| crystal | space group | case | method | remark | result |
|---|---|---|---|---|---|
| (001)-oriented orthorhombic CoGa$_5$Ir$_6$ surface | Immm | film thickness 6.4 Å | DFT-r2SCAN | - | spin polarisation near the Fermi level -4.92 % |
| La | - | (0001)-cut slab, thickness ≈ 15 Å, Ce substituted for the outermost La | DFT-PBEsol | - | spin polarisation near the Fermi level 34.85 %; largest spin moment on one atom 0.772 μB |
| AgSnCrSe3 | Cmcm | - | DFT-r2SCAN | doubtful: differences from other cells or methods may come from unequal k-meshes, smearings or other settings | spin polarisation near the Fermi level 66.37 % |
| (010)-oriented orthorhombic CoFe$_2$Ni$_3$ surface | Cmmm | film thickness 5.2 Å | DFT-HSE06 | doubtful | spin polarisation near the Fermi level -30.50 % |
| Na4TcO5 | I4 | Mn substituting for Na, 1 in 12 | DFT-r2SCAN | doubtful | spin polarisation near the Fermi level 98.41 %; net spin moment of the cell 1 μB |
| (110)-oriented tetragonal Mn$_3$Ni$_2$ surface | P4/mmm | film thickness 7.8 Å | HSEsol | doubtful | spin polarisation near the Fermi level -17.35 % |
| orthorhombic Co$_3$Fe$_2$Pt$_3$ | Pmmm | - | DFT-r2SCAN | - | spin polarisation near the Fermi level -58.03 %; largest spin moment on one atom 3.297 μB |
| (110)-oriented tetragonal Al$_2$Co$_3$Si surface | P4/mmm | film thickness 3.9 Å | DFT-r2SCAN | doubtful | spin polarisation near the Fermi level -23.28 % |
| trigonal MoS$_8$Sn$_2$V | P3m1 | bromine substituting for sulfur (Br$_{S}$) (site 2 of 8), site fraction 1/32 | rVV10 | doubtful: the average over energy may be far from the value at the Fermi level itself, and can even change the other way | spin polarisation near the Fermi level -7.76 % |
| (110)-oriented tetragonal Al$_3$Co$_2$Ru surface | P4/mmm | film thickness 4.1 Å | HSE12 | - | spin polarisation near the Fermi level 43.73 % |
| TaNbWVS8 | Pmm2 | - | HSE06+D3(BJ) | doubtful | spin polarisation near the Fermi level -13.09 % |
| trigonal Ba$_3$Fe$_2$LaO$_9$ | P$\bar{3}$m1 | neutral lanthanum-on-barium antisite defect (LaBa) (12-fold site), supercell of 30 atoms | DFT-PBEsol | - | spin polarisation near the Fermi level -71.99 %; net spin moment of the cell 9.022 μB; largest spin moment on one atom 1.833 μB |